Relaxed structures from a DFT study of O3 adsorbed on Ru(10-15) precovered with 2.2 tmm per nm²

They can include metastable forms and reference structures, such as a clean host or a free molecule. Learned potentials proposed many of the starting structures, and made any amorphous part.

A slab (C12H18O3Ru80), relaxed in rev-vdW-DF2 with the first 40 atoms held:
113
Lattice="12.5651 0 0 -1.1695 10.7792 0 0 0 22.5" pbc="T T F"
Ru 6.883 0.747 6
Ru 6.591 3.442 6
Ru 6.299 6.136 6
Ru 6.006 8.831 6
Ru 0.308 0.034 6.134
Ru 0.016 2.728 6.134
Ru -0.276 5.423 6.134
Ru -0.569 8.118 6.134
Ru 4.544 1.856 6.804
Ru 4.252 4.551 6.804
Ru 3.96 7.246 6.804
Ru 3.667 9.941 6.804
Ru 10.535 1.143 6.937
Ru 10.242 3.838 6.937
Ru 9.95 6.533 6.937
Ru 9.657 9.227 6.937
Ru 2.498 0.271 7.607
Ru 2.205 2.966 7.607
Ru 1.913 5.661 7.607
Ru 1.621 8.355 7.607
Ru 8.196 2.252 7.741
Ru 7.903 4.947 7.741
Ru 7.611 7.642 7.741
Ru 7.318 10.337 7.741
Ru 0.159 1.381 8.411
Ru -0.134 4.075 8.411
Ru -0.426 6.77 8.411
Ru -0.718 9.465 8.411
Ru 6.149 0.667 8.544
Ru 5.857 3.362 8.544
Ru 5.564 6.057 8.544
Ru 5.272 8.752 8.544
Ru 10.385 2.49 9.214
Ru 10.092 5.185 9.214
Ru 9.8 7.88 9.214
Ru 9.508 10.574 9.214
Ru 3.81 1.777 9.348
Ru 3.518 4.471 9.348
Ru 3.225 7.166 9.348
Ru 2.933 9.861 9.348
Ru 8.343 0.906 10.017
Ru 8.058 3.601 10.019
Ru 7.765 6.291 10.03
Ru 7.469 8.991 10.014
Ru 1.771 0.196 10.127
Ru 1.474 2.888 10.117
Ru 1.189 5.582 10.135
Ru 0.89 8.271 10.121
Ru 5.997 2.013 10.775
Ru 5.715 4.712 10.755
Ru 5.418 7.398 10.768
Ru 5.118 10.098 10.771
Ru 11.977 1.304 10.931
Ru 11.392 6.691 10.946
Ru 11.101 9.376 10.933
Ru 11.695 3.999 10.954
Ru 3.926 0.424 11.622
Ru 3.636 3.114 11.633
Ru 3.344 5.822 11.64
Ru 3.048 8.508 11.648
Ru 9.647 2.413 11.7
Ru 9.345 5.093 11.716
Ru 9.033 7.801 11.721
Ru 8.779 10.499 11.696
Ru 1.557 1.523 12.336
Ru 1.3 4.234 12.33
Ru 0.996 6.901 12.337
Ru 0.724 9.652 12.319
Ru 7.591 0.801 12.501
Ru 7.25 3.542 12.454
Ru 6.97 6.2 12.494
Ru 6.657 8.884 12.454
Ru 11.622 5.331 13.14
Ru 11.068 10.737 13.118
Ru 5.297 1.964 13.238
Ru 11.894 2.654 13.154
Ru 4.922 4.591 13.245
Ru 11.296 8.066 13.155
Ru 4.722 7.316 13.309
Ru 4.386 10.022 13.257
C 8.251 0.74 14.575
H 8.843 8.491 14.689
H 8.869 1.623 14.778
C 9.84 8.07 14.835
H 7.605 10.578 14.781
H 7.146 6.349 14.873
C 6.265 7.02 14.929
C 6.875 0.788 15.017
O 11.333 2.742 14.981
O 11.145 5.13 14.991
C 6.214 2.06 15.163
H 9.873 7.04 15.201
C -0.371 8.324 15.164
C 10.908 8.964 15.183
C 10.741 10.416 15.183
H 6.898 2.908 15.284
C 4.963 4.925 15.332
C 5.018 6.384 15.301
C 3.843 7.204 15.331
H 6.521 8.003 15.327
H 0.525 8.942 15.285
C 4.98 10.345 15.28
H 2.88 6.697 15.438
H 9.735 10.773 15.44
H -0.296 7.306 15.557
H 0.125 0.202 15.712
O 11.005 3.914 15.73
H 4.017 4.514 15.716
H 5.59 9.527 15.67
H 5.834 4.467 15.81
H 3.886 8.203 15.759
H 4.041 10.477 15.839
H 5.358 2.087 15.853

A slab (C12H18O3Ru80), relaxed in rev-vdW-DF2 with the first 40 atoms held:
113
Lattice="12.5651 0 0 -1.1695 10.7792 0 0 0 22.5" pbc="T T F"
Ru 6.883 0.747 6
Ru 6.591 3.442 6
Ru 6.299 6.136 6
Ru 6.006 8.831 6
Ru 0.308 0.034 6.134
Ru 0.016 2.728 6.134
Ru -0.276 5.423 6.134
Ru -0.569 8.118 6.134
Ru 4.544 1.856 6.804
Ru 4.252 4.551 6.804
Ru 3.96 7.246 6.804
Ru 3.667 9.941 6.804
Ru 10.535 1.143 6.937
Ru 10.242 3.838 6.937
Ru 9.95 6.533 6.937
Ru 9.657 9.227 6.937
Ru 2.498 0.271 7.607
Ru 2.205 2.966 7.607
Ru 1.913 5.661 7.607
Ru 1.621 8.355 7.607
Ru 8.196 2.252 7.741
Ru 7.903 4.947 7.741
Ru 7.611 7.642 7.741
Ru 7.318 10.337 7.741
Ru 0.159 1.381 8.411
Ru -0.134 4.075 8.411
Ru -0.426 6.77 8.411
Ru -0.718 9.465 8.411
Ru 6.149 0.667 8.544
Ru 5.857 3.362 8.544
Ru 5.564 6.057 8.544
Ru 5.272 8.752 8.544
Ru 10.385 2.49 9.214
Ru 10.092 5.185 9.214
Ru 9.8 7.88 9.214
Ru 9.508 10.574 9.214
Ru 3.81 1.777 9.348
Ru 3.518 4.471 9.348
Ru 3.225 7.166 9.348
Ru 2.933 9.861 9.348
Ru 8.344 0.903 10.016
Ru 8.054 3.601 10.015
Ru 7.765 6.296 10.028
Ru 7.472 8.993 10.014
Ru 1.77 0.198 10.127
Ru 1.477 2.887 10.12
Ru 1.188 5.585 10.136
Ru 0.888 8.269 10.121
Ru 5.995 2.018 10.772
Ru 5.708 4.717 10.766
Ru 5.426 7.405 10.756
Ru 5.117 10.101 10.778
Ru 11.979 1.306 10.929
Ru 11.393 6.691 10.944
Ru 11.098 9.375 10.937
Ru 11.694 3.997 10.955
Ru 3.924 0.432 11.623
Ru 3.345 5.807 11.641
Ru 3.051 8.518 11.634
Ru 9.649 2.409 11.694
Ru 3.63 3.124 11.651
Ru 9.344 5.095 11.707
Ru 9.034 7.804 11.724
Ru 8.777 10.496 11.699
Ru 1.563 1.525 12.335
Ru 1.293 4.23 12.334
Ru 1 6.901 12.337
Ru 0.716 9.652 12.319
Ru 7.586 0.85 12.498
Ru 7.241 3.536 12.454
Ru 6.971 6.215 12.5
Ru 6.673 8.884 12.45
Ru 11.617 5.336 13.14
Ru 11.07 10.74 13.121
Ru 11.889 2.651 13.151
Ru 4.631 7.353 13.24
Ru 11.295 8.065 13.156
Ru 4.424 10.002 13.242
Ru 5.264 1.938 13.254
Ru 5.008 4.648 13.307
C 8.224 1.063 14.568
H 8.844 8.505 14.699
H 8.987 0.301 14.757
H 8.584 2.077 14.782
C 6.546 5.285 14.846
H 7.26 6.135 14.773
C 9.842 8.081 14.843
C 6.888 0.741 15.014
O 11.33 2.747 14.984
O 11.082 5.133 14.968
H 7.035 4.389 15.234
H 9.874 7.05 15.207
C -0.366 8.322 15.162
C 10.916 8.968 15.186
C 5.329 10.14 15.168
C 10.761 10.422 15.189
C 5.932 1.79 15.275
C 5.207 5.645 15.28
C 4.854 7.06 15.323
H 0.533 8.935 15.281
H 6.173 9.455 15.301
C 4.226 4.604 15.367
H 10.931 0.006 15.464
H 3.186 4.907 15.517
H 6.367 2.721 15.646
H -0.294 7.303 15.553
H 0.155 0.199 15.711
O 10.949 3.897 15.713
H 5.041 1.478 15.841
H 4.485 3.64 15.798
H 3.867 7.269 15.764
H 5.637 7.688 15.757
H 4.498 9.944 15.862

A slab (C12H18O3Ru80), relaxed in rev-vdW-DF2 with the first 40 atoms held:
113
Lattice="12.5651 0 0 -1.1695 10.7792 0 0 0 22.5" pbc="T T F"
Ru 6.883 0.747 6
Ru 6.591 3.442 6
Ru 6.299 6.136 6
Ru 6.006 8.831 6
Ru 0.308 0.034 6.134
Ru 0.016 2.728 6.134
Ru -0.276 5.423 6.134
Ru -0.569 8.118 6.134
Ru 4.544 1.856 6.804
Ru 4.252 4.551 6.804
Ru 3.96 7.246 6.804
Ru 3.667 9.941 6.804
Ru 10.535 1.143 6.937
Ru 10.242 3.838 6.937
Ru 9.95 6.533 6.937
Ru 9.657 9.227 6.937
Ru 2.498 0.271 7.607
Ru 2.205 2.966 7.607
Ru 1.913 5.661 7.607
Ru 1.621 8.355 7.607
Ru 8.196 2.252 7.741
Ru 7.903 4.947 7.741
Ru 7.611 7.642 7.741
Ru 7.318 10.337 7.741
Ru 0.159 1.381 8.411
Ru -0.134 4.075 8.411
Ru -0.426 6.77 8.411
Ru -0.718 9.465 8.411
Ru 6.149 0.667 8.544
Ru 5.857 3.362 8.544
Ru 5.564 6.057 8.544
Ru 5.272 8.752 8.544
Ru 10.385 2.49 9.214
Ru 10.092 5.185 9.214
Ru 9.8 7.88 9.214
Ru 9.508 10.574 9.214
Ru 3.81 1.777 9.348
Ru 3.518 4.471 9.348
Ru 3.225 7.166 9.348
Ru 2.933 9.861 9.348
Ru 8.342 0.906 10.017
Ru 8.059 3.597 10.014
Ru 7.761 6.292 10.03
Ru 7.463 8.993 10.016
Ru 1.766 0.191 10.125
Ru 1.486 2.883 10.123
Ru 1.185 5.581 10.136
Ru 0.888 8.268 10.123
Ru 6.006 2.013 10.776
Ru 5.716 4.715 10.754
Ru 5.413 7.396 10.807
Ru 5.127 10.099 10.778
Ru 11.974 1.282 10.916
Ru 11.692 4.015 10.927
Ru 11.095 9.374 10.939
Ru 11.389 6.69 10.965
Ru 3.91 0.419 11.613
Ru 3.341 5.819 11.642
Ru 3.052 8.524 11.632
Ru 9.649 2.408 11.71
Ru 3.638 3.113 11.654
Ru 9.363 5.095 11.709
Ru 9.014 7.805 11.728
Ru 8.772 10.501 11.695
Ru 1.563 1.522 12.324
Ru 1.306 4.198 12.34
Ru 1.025 6.95 12.322
Ru 0.709 9.629 12.32
Ru 7.57 0.853 12.519
Ru 7.321 3.502 12.49
Ru 7.027 6.261 12.526
Ru 6.668 8.863 12.467
Ru 11.857 2.616 13.1
Ru 11.071 10.753 13.118
Ru 5.239 1.926 13.24
Ru 4.999 4.612 13.186
Ru 11.662 5.324 13.154
Ru 11.252 8.062 13.173
Ru 4.387 10.026 13.247
Ru 4.663 7.327 13.318
O 6.893 4.83 13.94
H 8.669 8.698 14.505
C 8.095 0.936 14.629
H 1.544 4.411 14.68
C 9.62 8.198 14.712
H 8.571 1.899 14.847
C 0.598 4.985 14.764
H 8.739 0.079 14.854
C 6.719 0.794 15.073
C 11.985 4.221 15.136
C 10.766 4.982 15.12
H 9.504 7.178 15.071
C 12.017 2.777 15.206
H 9.814 4.448 15.196
H 0.765 5.976 15.191
O 4.722 7.138 15.168
C -0.585 8.356 15.233
C 10.71 9.019 15.15
C 10.602 10.471 15.156
C 5.899 1.969 15.266
C 5.015 10.245 15.265
H 10.766 0.077 15.362
H 0.304 8.966 15.419
H 0.404 2.351 15.542
H 6.428 2.9 15.498
H 5.734 9.465 15.547
H 10.78 5.946 15.628
H -0.02 0.2 15.744
H 11.142 2.319 15.682
H -0.551 7.369 15.694
H 4.075 10.181 15.835
H 4.982 1.82 15.855
O 5.519 7.268 16.176

A slab (C12H18O3Ru80), relaxed in rev-vdW-DF2 with the first 40 atoms held:
113
Lattice="12.5651 0 0 -1.1695 10.7792 0 0 0 22.5" pbc="T T F"
Ru 6.883 0.747 6
Ru 6.591 3.442 6
Ru 6.299 6.136 6
Ru 6.006 8.831 6
Ru 0.308 0.034 6.134
Ru 0.016 2.728 6.134
Ru -0.276 5.423 6.134
Ru -0.569 8.118 6.134
Ru 4.544 1.856 6.804
Ru 4.252 4.551 6.804
Ru 3.96 7.246 6.804
Ru 3.667 9.941 6.804
Ru 10.535 1.143 6.937
Ru 10.242 3.838 6.937
Ru 9.95 6.533 6.937
Ru 9.657 9.227 6.937
Ru 2.498 0.271 7.607
Ru 2.205 2.966 7.607
Ru 1.913 5.661 7.607
Ru 1.621 8.355 7.607
Ru 8.196 2.252 7.741
Ru 7.903 4.947 7.741
Ru 7.611 7.642 7.741
Ru 7.318 10.337 7.741
Ru 0.159 1.381 8.411
Ru -0.134 4.075 8.411
Ru -0.426 6.77 8.411
Ru -0.718 9.465 8.411
Ru 6.149 0.667 8.544
Ru 5.857 3.362 8.544
Ru 5.564 6.057 8.544
Ru 5.272 8.752 8.544
Ru 10.385 2.49 9.214
Ru 10.092 5.185 9.214
Ru 9.8 7.88 9.214
Ru 9.508 10.574 9.214
Ru 3.81 1.777 9.348
Ru 3.518 4.471 9.348
Ru 3.225 7.166 9.348
Ru 2.933 9.861 9.348
Ru 8.368 0.895 10.029
Ru 8.049 3.596 10.019
Ru 7.755 6.29 10.002
Ru 7.48 9 10.023
Ru 1.763 0.195 10.117
Ru 1.468 2.885 10.131
Ru 1.179 5.572 10.128
Ru 0.886 8.284 10.124
Ru 5.981 2.013 10.79
Ru 5.708 4.698 10.764
Ru 5.416 7.407 10.791
Ru 5.116 10.097 10.796
Ru 11.677 3.991 10.947
Ru 11.392 6.687 10.926
Ru 11.103 9.385 10.927
Ru 11.973 1.302 10.968
Ru 3.933 0.427 11.616
Ru 3.637 3.096 11.629
Ru 3.331 5.81 11.632
Ru 3.059 8.503 11.596
Ru 9.64 2.405 11.699
Ru 9.376 5.101 11.689
Ru 9.07 7.76 11.675
Ru 8.724 10.479 11.867
Ru 1.589 1.524 12.34
Ru 1.292 4.213 12.344
Ru 0.993 6.906 12.321
Ru 6.935 6.23 12.448
Ru 0.734 9.598 12.401
Ru 7.535 0.852 12.456
Ru 7.271 3.572 12.494
Ru 6.706 8.909 12.501
Ru 11.267 8.044 13.091
Ru 11.074 10.73 13.128
Ru 11.88 2.598 13.179
Ru 4.941 4.675 13.232
Ru 11.633 5.38 13.213
Ru 4.696 7.3 13.232
Ru 5.312 1.944 13.32
Ru 4.354 9.992 13.32
C 8.313 9.949 13.976
H 7.492 9.18 14.257
H 9.184 0.114 14.469
C 7.861 4.146 14.505
H 9.042 7.354 14.549
C 1.415 9.249 14.471
H 8.166 5.197 14.632
C 9.586 9.456 14.587
C 9.88 8.046 14.688
H 1.163 8.205 14.737
O 11.038 2.647 14.829
H 8.664 3.451 14.776
C 2.821 9.543 14.806
O 11.233 5.408 14.876
H 3.711 0.901 15.008
C 6.543 3.825 15.011
H 3.435 7.469 14.968
C 3.844 8.515 14.96
H 0.754 9.925 15.03
C 4.464 0.1 15.052
C 6.18 2.442 15.237
C 10.472 10.418 15.171
C 5.58 4.869 15.267
H 7.03 1.773 15.435
O 10.03 2.104 15.463
H 5.995 5.853 15.513
H 10.542 7.751 15.516
H 11.192 0.554 15.562
H 4.59 8.674 15.75
H 5.21 0.218 15.841
H 11.293 10.005 15.771
H 4.713 4.588 15.881
H 5.36 2.318 15.956

A slab (C12H18O3Ru80), relaxed in rev-vdW-DF2 with the first 40 atoms held:
113
Lattice="12.5651 0 0 -1.1695 10.7792 0 0 0 25" pbc="T T F"
Ru 6.883 0.747 6
Ru 6.591 3.442 6
Ru 6.299 6.136 6
Ru 6.006 8.831 6
Ru 0.308 0.034 6.134
Ru 0.016 2.728 6.134
Ru -0.276 5.423 6.134
Ru -0.569 8.118 6.134
Ru 4.544 1.856 6.803
Ru 4.252 4.551 6.803
Ru 3.96 7.246 6.803
Ru 3.667 9.941 6.803
Ru 10.535 1.143 6.937
Ru 10.242 3.838 6.937
Ru 9.95 6.533 6.937
Ru 9.657 9.227 6.937
Ru 2.498 0.271 7.607
Ru 2.205 2.966 7.607
Ru 1.913 5.661 7.607
Ru 1.621 8.355 7.607
Ru 8.196 2.252 7.741
Ru 7.903 4.947 7.741
Ru 7.611 7.642 7.741
Ru 7.318 10.337 7.741
Ru 0.159 1.381 8.411
Ru -0.134 4.075 8.411
Ru -0.426 6.77 8.411
Ru -0.718 9.465 8.411
Ru 6.149 0.667 8.544
Ru 5.857 3.362 8.544
Ru 5.564 6.057 8.544
Ru 5.272 8.752 8.544
Ru 10.385 2.49 9.214
Ru 10.092 5.185 9.214
Ru 9.8 7.88 9.214
Ru 9.508 10.574 9.214
Ru 3.81 1.777 9.348
Ru 3.518 4.471 9.348
Ru 3.225 7.166 9.348
Ru 2.933 9.861 9.348
Ru 8.345 0.897 10.017
Ru 8.036 3.599 10.007
Ru 7.769 6.302 10.02
Ru 7.491 8.977 10.029
Ru 1.76 0.194 10.112
Ru 1.472 2.888 10.119
Ru 1.172 5.589 10.117
Ru 0.887 8.275 10.114
Ru 5.994 2.018 10.767
Ru 5.696 4.712 10.8
Ru 5.408 7.401 10.793
Ru 5.121 10.088 10.802
Ru 11.973 1.304 10.938
Ru 11.679 3.998 10.943
Ru 11.398 6.686 10.92
Ru 11.094 9.374 10.943
Ru 3.923 0.399 11.613
Ru 3.622 3.154 11.617
Ru 3.345 5.805 11.62
Ru 3.055 8.521 11.622
Ru 9.659 2.413 11.696
Ru 9.362 5.076 11.683
Ru 8.756 10.5 11.733
Ru 9.006 7.778 11.865
Ru 1.583 1.536 12.326
Ru 1.267 4.213 12.333
Ru 0.71 9.647 12.322
Ru 1.013 6.94 12.396
Ru 7.558 0.849 12.478
Ru 7.273 3.451 12.49
Ru 6.994 6.192 12.484
Ru 6.666 8.94 12.462
Ru 11.903 2.635 13.093
Ru 11.558 5.37 13.124
Ru 11.331 8.092 13.12
Ru 11.035 10.76 13.085
Ru 5.219 1.929 13.255
Ru 4.98 4.634 13.29
Ru 4.637 7.323 13.331
Ru 4.414 10.004 13.29
C 8.499 7.331 13.967
H 7.82 6.439 14.244
C 7.73 2.248 14.427
H 8.019 8.219 14.428
H 8.398 1.364 14.542
C 1.632 6.985 14.515
C 9.825 7.088 14.608
H 8.307 3.132 14.745
C 10.32 5.728 14.823
C 3.066 7.147 14.812
H 9.538 4.96 14.878
H 1.263 6.029 14.921
C 6.393 2.079 15.02
H 3.463 5.036 14.96
C 3.968 6.023 15.002
H 1.063 7.812 14.963
C 3.69 8.442 15.005
H 2.975 9.288 14.964
C 10.529 8.234 15.113
C 5.802 0.764 15.155
C 5.519 3.222 15.168
H 6.048 4.186 15.29
H 9.949 9.145 15.297
H 5.364 10.721 15.276
H 11.041 5.644 15.653
H 4.935 0.666 15.815
H 4.652 3.106 15.825
H 4.696 6.108 15.818
H 11.338 8.064 15.833
H 4.41 8.537 15.826
O 2.397 8.753 18.183
O 4.306 9.89 18.161
O 3.46 9.144 18.825

A slab (C12H18Ru80), relaxed in rev-vdW-DF2 with the first 40 atoms held:
110
Lattice="12.5651 0 0 -1.1695 10.7792 0 0 0 22.5" pbc="T T F"
Ru 6.883 0.747 6
Ru 6.591 3.442 6
Ru 6.299 6.136 6
Ru 6.006 8.831 6
Ru 0.308 0.034 6.134
Ru 0.016 2.728 6.134
Ru -0.276 5.423 6.134
Ru -0.569 8.118 6.134
Ru 4.544 1.856 6.804
Ru 4.252 4.551 6.804
Ru 3.96 7.246 6.804
Ru 3.667 9.941 6.804
Ru 10.535 1.143 6.937
Ru 10.242 3.838 6.937
Ru 9.95 6.533 6.937
Ru 9.657 9.227 6.937
Ru 2.498 0.271 7.607
Ru 2.205 2.966 7.607
Ru 1.913 5.661 7.607
Ru 1.621 8.355 7.607
Ru 8.196 2.252 7.741
Ru 7.903 4.947 7.741
Ru 7.611 7.642 7.741
Ru 7.318 10.337 7.741
Ru 0.159 1.381 8.411
Ru -0.134 4.075 8.411
Ru -0.426 6.77 8.411
Ru -0.718 9.465 8.411
Ru 6.149 0.667 8.544
Ru 5.857 3.362 8.544
Ru 5.564 6.057 8.544
Ru 5.272 8.752 8.544
Ru 10.385 2.49 9.214
Ru 10.092 5.185 9.214
Ru 9.8 7.88 9.214
Ru 9.508 10.574 9.214
Ru 3.81 1.777 9.348
Ru 3.518 4.471 9.348
Ru 3.225 7.166 9.348
Ru 2.933 9.861 9.348
Ru 8.344 0.907 10.017
Ru 8.058 3.6 10.016
Ru 7.766 6.29 10.029
Ru 7.469 8.992 10.016
Ru 1.768 0.193 10.122
Ru 1.476 2.885 10.115
Ru 1.192 5.585 10.13
Ru 0.886 8.277 10.114
Ru 5.995 2.012 10.774
Ru 5.713 4.713 10.754
Ru 5.412 7.4 10.773
Ru 5.116 10.098 10.771
Ru 11.966 1.3 10.935
Ru 11.678 3.998 10.93
Ru 11.384 6.69 10.948
Ru 11.105 9.376 10.942
Ru 3.919 0.426 11.625
Ru 3.633 3.116 11.633
Ru 3.343 5.819 11.641
Ru 9.635 2.411 11.73
Ru 9.333 5.089 11.743
Ru 9.031 7.802 11.722
Ru 3.04 8.505 11.653
Ru 8.775 10.496 11.701
Ru 1.558 1.521 12.334
Ru 1.28 4.234 12.327
Ru 1.008 6.904 12.329
Ru 0.725 9.653 12.319
Ru 7.586 0.8 12.503
Ru 7.249 3.543 12.454
Ru 6.97 6.198 12.488
Ru 6.653 8.885 12.454
Ru 11.879 2.68 13.087
Ru 11.602 5.31 13.083
Ru 11.06 10.751 13.128
Ru 5.29 1.964 13.239
Ru 4.926 4.59 13.246
Ru 11.309 8.048 13.162
Ru 4.723 7.314 13.314
Ru 4.374 10.02 13.255
C 8.217 0.717 14.585
H 8.883 8.383 14.731
H 8.838 1.597 14.789
H 7.566 10.552 14.793
H 7.124 6.375 14.9
C 9.9 8.009 14.868
C 6.841 0.779 15.026
C 6.238 7.036 14.957
C 6.191 2.056 15.172
C -0.316 8.345 15.152
C 10.943 8.943 15.19
C 10.729 10.392 15.197
H 6.878 2.9 15.291
C 4.955 4.926 15.335
C 4.994 6.386 15.31
H 9.964 6.991 15.266
C 3.81 7.193 15.321
H 0.565 8.986 15.251
C 4.936 10.341 15.287
H 2.851 6.674 15.411
H 6.48 8.021 15.357
H 9.711 10.698 15.468
H -0.196 7.337 15.56
H 0.097 0.183 15.745
H 4.01 4.503 15.71
H 3.834 8.194 15.749
H 5.536 9.52 15.686
H 5.827 4.475 15.817
H 3.992 10.481 15.835
H 5.332 2.09 15.858
